Calculated properties

HSE06 hybrid DFT predicts that a sulfur–fluorine defect pair (S_O–F_i) in monoclinic hafnium dioxide (P2_1/c) (remark: S_O–F_i can rearrange into a lower defect; the host may rearrange around F_i(0); F_i can rearrange into a lower defect) has an Eb (neutral pair from neutral constituents, > 0 is attractive) of 1.48 eV.
HSE06 hybrid DFT gives Al on Zr's site next to Sc on Zr's site in monoclinic ZrO2 (P21/c) an Eb (Al_Zr (q = -1) + Sc_Zr (q = -1) ⇌ (Al_Zr-Sc_Zr) (q = -2), > 0 is attractive) of -0.08 eV.